First-principles data

HSE06 run on tetragonal copper tin phosphide (CuSnP2) (space group I-42d) finished: mean atomic volume = 21.2 Å³/atom
PBEsol run on trigonal Zn2Mg4S3Se3 (space group P3m1) finished: mean atomic volume = 23.1 Å³/atom
rVV10 run on triclinic Sc2AsPSe8 (space group P1) finished: mean atomic volume = 26.0 Å³/atom
LDA run on tetragonal intermetallic ZnAgCu (space group I4mm) finished: mean atomic volume = 13.3 Å³/atom
HSE12s run on BaLaIr2Ge2 (space group P4mm) (remark: doubtful: it relaxed to a cell whose proportions differ from the given one's by over 8%) finished: mean atomic volume = 25.6 Å³/atom
TPSSh run on tetragonal sodium silver gallium telluride (NaAgGa2Te4) (space group I-4) finished: mean atomic volume = 32.8 Å³/atom
r²SCAN run on monoclinic barium copper bismuth selenide (BaCuBiSe3) (space group P2_1/m) finished: mean atomic volume = 28.3 Å³/atom
r²SCAN+SOC run on La2NiZnB (space group P4/mmm) finished: mean atomic volume = 22.4 Å³/atom